Computed values

In the lab, PtO2 (P-3m1) shows a density of 10.2 g/cm³. DFT (r2SCAN) predicts that CdI2-type platinum dioxide has a density ρ of 10.47 g/cm3, an energy above the convex hull of competing phases of 55 meV atom⁻¹ and a cohesive energy per atom of 4.36 eV/atom.
DFT (r2SCAN) gives Zr2O3 (P42/nmc) a density ρ of 6.79 g/cm3, a cohesive energy per atom of 7.36 eV/atom and an electronic density of states at the Fermi level N(EF) of 0.162 per eV per atom.
HSE06+D3 gives Ti₁₃P₂S₂₇ (P1) a density ρ of 3.43 g/cm3 and an energy above the convex hull of competing phases of 55 meV atom⁻¹.
DFT (r2SCAN) predicts that Th₃Ni (Cmcm) (no spin) has a density ρ of 11.64 g/cm3, a cohesive energy per atom of 5.84 eV/atom and an electronic density of states at the Fermi level N(EF) of 0.971 per eV per atom.
In experiments on VSbO4 (P42/mnm), the density is 5980 kg/m³. r²SCAN+D4 gives vanadium antimonate (VSbO₄) (P-1) a density ρ of 4.51 g/cm3.
DFT (r2SCAN) gives α-hafnium nitride iodide a density ρ of 7.14 g/cm3, an energy above the convex hull of competing phases of -128 meV atom⁻¹ and a cohesive energy per atom of 5.79 eV/atom.
DFT (r2SCAN) predicts that Ti3Ag2N2 (R-3m) has a density ρ of 7.06 g/cm3, an energy above the convex hull of competing phases of 74 meV atom⁻¹, a cohesive energy per atom of 5.32 eV/atom and an electronic density of states at the Fermi level N(EF) of 0.67 per eV per atom.
DFT (r2SCAN) predicts that Ni₁₅Ir₈B₆ (Fm-3m) has a density ρ of 13.07 g/cm3, an energy above the convex hull of competing phases of 67 meV atom⁻¹, a cohesive energy per atom of 5.77 eV/atom and an electronic density of states at the Fermi level N(EF) of 0.72 per eV per atom.